First-principles data

We ran r2SCAN on ordered Ta0.5Nb0.5As1.25P0.75 [Cm, monoclinic] and found that its unit-cell edge length a is 9.198 Å, its b is 3.375 Å and its cell parameter along the c axis is 13.48 Å. When Cu substituting for Co (Cu_Co) in V2CrCo [P4/mmm, tetragonal] (on 1 of 8 sublattice sites) is calculated with PBEsol, the DOS within ~0.4 eV of EF is 1.016 states/eV per atom, the spin polarization around the Fermi energy is 13.15 %, the total magnetic moment per cell is 4.748 Bohr magnetons and the maximum local spin moment is 0.831 Bohr magnetons. When Rb substituting for Cs (Rb_Cs) in Cs2WClBr5 [I4mm, tetragonal] (on 1 of 8 sublattice sites) is calculated with r²SCAN+SOC, the DOS within ~0.4 eV of EF is 0.674 states/eV per atom. When a (11-20)-oriented film of KPtF6 (potassium hexafluoroplatinate(V)) (thickness ≈ 7 Å, N substituted for the outermost F) is calculated with AM05, the workfunction is 6.8 eV. We ran r2SCAN on vanadium substituting for W in TaWMoP3 [R3, rhombohedral] (on 1 of 4 sublattice sites) and found that its substitutional energy is -0.9 eV. When a neutral missing Se atom (v_Se) (site 3 of 5) in ordered MoS0.25Se1.25Te0.5 [P1, triclinic] (relative to the pure elements, supercell of 24 atoms) is calculated with rVV10 (remark: doubtful: it relaxed to a cell whose proportions differ from the given one's by over 8%), the E_form is 3.0 eV. When Li3MnPt4Sn4 [P-43m, cubic] is calculated with PBEsol (remark: not the ground state), the enthalpy of formation is -0.5 eV atom⁻¹. We ran OFR2 on Zr substituting for W in scheelite-type BaWO4 [I41/a] (1 in 8) and found that its total magnetic moment per cell is 2.003 Bohr magnetons and its maximum local spin moment is 0.362 Bohr magnetons. We ran HSE06 on the (100) surface plane of Tl5BiTe4 [C2/m, monoclinic] (t_film = 9.6 Å) and found that its valence band maximum below the vacuum level is 4.0 eV. When a neutral Zn vacancy in RbLiZnSe2 [I-4m2] (25-atom cell) is calculated with mBEEF, the total magnetic moment per cell is 2 Bohr magnetons and the maximum local spin moment is 0.166 Bohr magnetons. When a neutral missing Hf atom (v_Hf) (site 1 of 2) in ordered HfTa0.5Nb1.5N3 [P3m1, trigonal] (calculated in a cell of 48 atoms) is calculated with MS-B86bl, the DOS within ~0.4 eV of EF is 0.273 states/eV per atom. When vanadium substituting for Ta in TaMoN [P4/nmm, tetragonal] (on 1 of 8 sublattice sites) is calculated with LDA (remark: doubtful: it includes the strain energy of another functional's geometry), the substitutional energy is 0.5 eV. We ran PBEsol on a neutral Zr-on-Bi antisite defect (Zr_Bi) in Zr2BiO2 [I4/mmm, tetragonal] (calculated in a cell of 25 atoms) and found that its DOS within ~0.4 eV of EF is 0.484 states/eV per atom. We ran HSE06 on Sn substituting for Si (Sn_Si) in D88 Zr5Si3 (on 1 of 12 sublattice sites) and found that its substitutional energy is 1.0 eV. When a neutral Se-on-S antisite defect (Se_S) (site 2 of 3) in Cd6S5Se [C222, orthorhombic] (relative to the pure elements, supercell of 24 atoms) is calculated with HSE06 (remark: doubtful: it includes the strain energy of another functional's geometry), the E_form is 0.0 eV. We ran DD-RSH-CAM on a neutral Sb vacancy (site 2 of 6) in InGaAl2Sb4 [Amm2] (32-atom cell) and found that its total magnetic moment per cell is 1 Bohr magnetons and its maximum local spin moment is 0.062 Bohr magnetons. We ran r2SCAN on the (010) surface of Ba3Cu2O5 [Immm] (4.0 Å film) and found that its valence band maximum below the vacuum level is 3.1 eV. We ran HSE06 on a neutral Al vacancy in TiNiAl2 [P4/mmm] (32-atom cell, from the pure elements) (remark: doubtful: it includes the strain energy of another functional's geometry) and found that its E_form is 3.3 eV. We ran LDA on TiIr2 [Cmmm, orthorhombic] and found that its DOS within ~0.2 eV of EF is 0.614 states/eV per atom. When La2C2O [C2/c, monoclinic] is calculated with TM (remark: doubtful: it includes the strain energy of another functional's geometry), the enthalpy of formation is -1.3 eV atom⁻¹. We ran r2SCAN on Cs2UBr6 (cesium hexabromouranate(IV)) [Fm-3m, cubic] (remark: doubtful: it includes the strain energy of another functional's geometry) and found that its enthalpy of formation is -2.0 eV atom⁻¹. When Zn substituting for Al (next to 1 In and 3 Se) in InGa2AlSe4 [P3m1] (1 in 6) is calculated with LDA (remark: doubtful: it includes the strain energy of another functional's geometry), the substitutional energy is 0.8 eV. When Ba substituting for La (next to 10 Ge and 2 Pt) in La2PtGe3 [Pmm2] (1 in 8) is calculated with r²SCAN+SOC, the DOS within ~0.4 eV of EF is 0.410 states/eV per atom. We ran PBEsol on a neutral missing Al atom (v_Al) in ordered Ga0.5Al0.5P0.75As0.25 [C2, monoclinic] (calculated in a cell of 32 atoms) and found that its theoretical largest spacing between adjacent energy levels near the Fermi level is 1.063 eV and its theoretical E_LUMO − E_HOMO is 0.000 eV. We ran PBEsol on the (110) surface plane of Co2NiCu2 [I4mm, tetragonal] (t_film = 6.9 Å) and found that its mean nearest-neighbour distance is 2.380 Å, its slab thickness between the outermost nuclei is 5.244 Å and its shortest interatomic distance is 2.303 Å. We ran PBEsol on Sc substituting for Zr (site 1 of 2) in Zr4C2SbS [P-6m2] (1 in 16) and found that its DOS within ~0.4 eV of EF is 0.379 states/eV per atom. We ran MACE-MPA-0 (machine-learned potential) on Ca3MnGa3Ge2 [P-62m] and found that its bulk elastic modulus is 47 GPa. We ran HSE06 on the (110) surface plane of CuPtSb [F-43m, cubic] (t_film = 8.6 Å) and found that its theoretical energy band gap is 0.0 eV. We ran r2SCAN on WMoC2 [Imm2] and found that its unit-cell edge length a is 2.911 Å, its b is 11.31 Å, its cell parameter along the c axis is 5.045 Å, its density ρ is 12.15 g cm⁻³, its mean nearest-neighbour distance is 2.191 Å and its shortest interatomic distance is 2.187 Å. When W substituting for Zn (W_Zn) (4-fold site) in Zn2Mo3O8 [P6_3mc, hexagonal] (on 1 of 4 sublattice sites) is calculated with PBEsol (remark: doubtful: a label or description may not fit the structure that was computed), the substitutional energy is 1.7 eV. When Ni substituting for B (Ni_B) in chalcopyrite CuBS2 (on 1 of 10 sublattice sites) is calculated with PBEsol (remark: doubtful: the moment doesn't fit the electron count, so bands are partly filled on this k-mesh), the total magnetic moment per cell is 2.554 Bohr magnetons and the maximum local spin moment is 0.981 Bohr magnetons. We ran revM06 on GeSb4STe6 [P-3m1, trigonal] and found that its theoretical largest spacing between adjacent energy levels near the Fermi level is 1.515 eV and its theoretical E_LUMO − E_HOMO is 1.515 eV.